Simulation summary

According to r²SCAN+rVV10, TaBO4 (space group I41/amd) has a work of adhesion to Ag(001) (r2SCAN+rVV10) of 0.48 J/m^2, a γ_int with Ag(001) (r²SCAN+rVV10) of 2.04 J/m^2 and a W_ad/W_coh with Ag(001) (r²SCAN+rVV10) of 0.19.
At the r²SCAN+rVV10 level, monoclinic lead fluoride sulfate (space group C2/c, no. 15) shows a work of adhesion to Ag(001) (r2SCAN+rVV10) of 0.46 J/m^2, a γ_int with Ag(001) (r²SCAN+rVV10) of 1.27 J/m^2 and a W_ad/W_coh with Ag(001) (r²SCAN+rVV10) of 0.18.
According to r²SCAN+rVV10, alpha-YSF (space group P4/nmm) has a work of adhesion to Ag(001) (r2SCAN+rVV10) of 0.77 J/m^2.
At the r²SCAN+rVV10 level, Ca2AsI (space group R-3m) shows a work of adhesion to Ag(001) (r2SCAN+rVV10) of 0.31 J/m^2, a γ_int with Ag(001) (r²SCAN+rVV10) of 1.42 J/m^2 and a W_ad/W_coh with Ag(001) (r²SCAN+rVV10) of 0.12.
At the r²SCAN+rVV10 level, Ca3PI3 (space group I4132) shows a work of adhesion to Ag(001) (r2SCAN+rVV10) of 0.69 J/m^2, a γ_int with Ag(001) (r²SCAN+rVV10) of 0.98 J/m^2 and a W_ad/W_coh with Ag(001) (r²SCAN+rVV10) of 0.27.